S substituting for Si at the (101) twin boundary in C54 TiSi2, substituting for Si 2.1 Å from the boundary plane, one solute atom per 0.80 nm², with a the shortest axis and c the longest
functional: r²SCAN
remark: not checked against measurements
energy change on moving the solute from a substitutional site in bulk TiSi$_{2}$ to the segregation site: 0.29 eV